With optB88-vdW//rev-vdW-DF2, we obtain for the reaction Rh(hfac)(CO)2* → Rh(hfac)(CO)* + CO* on Rh(111) precovered with 23.5 B per nm² (1.57 nm² cell, hfac: hexafluoroacetylacetonate) (remark: the same calculation in rev-vdW-DF2 missed its lab check on clean surfaces' barriers; the surface itself rearranges; the layer has a lower arrangement that the search missed; the barrier may be too high, as the path starts above the reactants' lowest state; the search may have missed a lower arrangement of the layer) an activation barrier from the adsorbed reactant of 0.45 eV. With RPBE//rev-vdW-DF2, we obtain for Mo((CH3)3CN)2Cl2* -> Mo((CH3)3CN)Cl2* + (CH3)3CN* on Mo(110) with 11.4×10¹⁴ Si cm⁻² preadsorbed (simulation cell of 1.75 nm² in the surface plane) (remark: the surface itself rearranges; an adsorbed state may be short-lived; the barrier may be too high, as the path starts above the reactants' lowest state; the reactant is unbound in this method, so this means little) an activation barrier from the adsorbed reactant of 0.96 eV. Calculations on the decomposition of surface-bound IrF6 to surface-bound IrF5 and fluorine adatom on Ir(100) with r2SCAN+rVV10//rev-vdW-DF2 (remark: the same calculation in rev-vdW-DF2 missed its lab check) yield an activation barrier from the adsorbed reactant of 0.10 eV and an energy of the transition state relative to the gas-phase reactant of -2.77 eV. With RPBE//rev-vdW-DF2, we obtain for the reaction AlH(EtCp)* → AlH* + (EtCp)* on Al/Ru-terminated RuAl(110) (remark: an adsorbate's ring lies on the surface, and has nearly left its metal) an activation barrier from the adsorbed reactant of 0.40 eV. Calculations on the reaction CHCHCHCHCHCCHCH* → CHCHCHCHCCHCH* + CH* on Al/Cu-terminated η2-CuAl(001) (axes b < c < a) with rev-vdW-DF2 (remark: this method missed its lab check) yield an activation barrier from the adsorbed reactant of 1.57 eV. Calculations on WOF4* dissociation to WOF3* + F* over F-precovered (14.5 nm⁻²), Si-terminated tetragonal WSi2(112) (simulation cell of 1.24 nm² in the surface plane) with r2SCAN+rVV10//rev-vdW-DF2 (remark: the same calculation in rev-vdW-DF2 missed its lab check on clean surfaces' barriers; the surface itself rearranges; the layer has a lower arrangement that the search missed; the layer rearranges into a higher form than its reference, and a lower one may exist; may include a further rebuilding of the surface) yield an activation barrier from the adsorbed reactant of 2.07 eV. With r2SCAN+rVV10//rev-vdW-DF2, we obtain for the dissociation of Ru(acac)3* into Ru(acac)2* and acac* on Ru(10-15) with 5.9 preadsorbed O atoms per nm² (1.69 nm² cell, acac: acetylacetonate) (remark: the same calculation in rev-vdW-DF2 missed its lab check on clean surfaces' barriers; the layer rearranges into a higher form than its reference, and a lower one may exist; the search may have missed a lower arrangement of the layer) an activation barrier from the adsorbed reactant of 0.74 eV and an energy of the transition state relative to the gas-phase reactant of -3.19 eV. With RPBE//rev-vdW-DF2, we obtain for the reaction AlCpI2* → AlI2* + (Cp)* on Al-terminated NiAl(100) (remark: an adsorbate's ring lies on the surface, and has nearly left its metal) an activation barrier from the adsorbed reactant of 0.00 eV.